Calculated properties

crystal  symmetry  system  theory  remark  result
Cu₂InBSe₄  I4̄  V_Cu center, site 2c at 0 0.5 0.25  DD-RSH-CAM  -  transition level above valence band (0/-1) 0.09 eV; transition level below conduction band (0/-1) 2.03 eV
magnesia  -  V_O–Hᵢ  r2SCAN  -  binding energy (positive if they attract) (v_O(+2) + H_i(+1) → v_O–H_i(+3)) -0.76 eV
Ba₃Sc₂O₅S  P4/mmm  O diffusion via vacancies, ion charge: -2, path: the easiest  HSE06 on a learned potential's paths  -  migration barrier 0.58 eV
zinc(II) oxide  -  Ag_Zn–V_Zn  HSE06  -  net spin moment (charge 0) 1 μB; net spin moment (charge -1) 0 μB; net spin moment (charge -2) 1 μB; net spin moment (charge -3) 0 μB
Bi₃InMo₂O₁₂(010)  C2/c  outermost layer 4 O, subsurface 2 Mo, Bi, 4 O (out of 6 O), 2 O (out of 6 O), 2 Bi, In and 2 O, from the bulk band edges  r2SCAN  -  ionization energy 8.56 eV
CoGeS(010)  P2₁/c  outermost layer GeS, subsurface Co  r2SCAN  -  surface energy 1.27 J/m2
ordered Mg₀.₅Hg₀.₅Te  R3m  neutral V_Hg center, Hg-rich  r2SCAN+rVV10  -  formation energy 1.82 eV
CaLa5N6  C2/m  neutral N vacancy, site 8j at 0.25 0.33 0.75, N-rich  r2SCAN  -  formation energy -0.72 eV
rutile stannic oxide  P4₂/mnm  Ta_Sn–V_Sn  HSE06  Ta_Sn–v_Sn(+1) can rearrange into a lower defect; the host may rearrange around Ta_Sn–v_Sn(+1); the host may rearrange around Ta_Sn–v_Sn(0); Ta_Sn–v_Sn can rearrange into a lower defect  transition level above valence band (+1/0) 1.36 eV; transition level below conduction band (+1/0) 1.48 eV
double perovskite barium indium niobate(110)  -  outermost layer 2 O, subsurface Ba₂InNbO₂, from the bulk band edges  HSE06  -  ionization energy 7.00 eV
9R perovskite barium metasilicate  -  Oᵢ center  r2SCAN with HSE06 band edges  further charges may be stable  transition level above valence band (0/-2) 2.48 eV; transition level below conduction band (0/-2) 2.83 eV
ordered Cd₀.₅Zn₀.₅Te  P4̄m2  Cd/Zn site exchange, charge: 0  r2SCAN+rVV10  -  energy to exchange two nearby atoms -0.05 eV